Simulation summary

Al₂CuPd [Fm3̄m], gold substituting for palladium, 1 in 8 by DFT-HSE06 => substitution energy 1.60 eV
stannite ZnCu₂SiTe₄ [I4̄2m], niobium substituting for zinc, 1 in 4 by MS-PBEl (remark: doubtful: it includes the strain energy of another functional's geometry) => substitution energy 2.01 eV
LaAlO3 [Imma], Ga substituting for Al, 1 in 12 by DFT-r2SCAN => substitution energy 3.37 eV
PdNiGe [P4/nmm], Bi substituting for Pd, 1 in 8 by DFT-HSE06 => substitution energy 4.22 eV